formula; space group; system; functional; remark; calculated VBM–CBM gap [eV]
PtZrTiSe6; P312, no. 149; -; rVV10; -; 0.29
TiVSiGe3; C2, no. 5; -; HSE12+SOC; -; 0.00
In2PSb; R3m, no. 160; under an applied pressure of 6 GPa; r2SCAN; -; 0.00
SnTiZrSe6; P3m1, no. 156; uniaxially strained by +0.5% along [0001]; GAM; doubtful: the gap is so narrow that the bands may be crossed or inverted; 0.08
GaIn5N6; P31m, no. 157; -; HSE12+SOC; -; 1.37
CuLi5O4; C2/m, no. 12; -; PBEsol+U; -; 0.86
Sb4Se3; Pnma, no. 62; -; HSE06+D3(BJ); -; 1.24
BiSrBaAsO6; R3, no. 146; -; TASK; -; 2.81